{"compound": "CoW", "space_group": "Pmma", "method": "OFR2", "remark": "doubtful: it includes the strain energy of another functional's geometry", "enthalpy of formation [eV atom⁻¹]": 0.07}
{"compound": "PtNiNb2", "space_group": "Pmm2", "system": "superlattice, 1/1 stacking", "method": "vdW-DF-cx", "remark": "doubtful: it includes the strain energy of another functional's geometry", "enthalpy of formation [eV atom⁻¹]": -0.39}